Calculated properties

1. orthorhombic GePN3 in Pna21: r2SCAN+rVV10 cell volume per atom 11.8 Å³/atom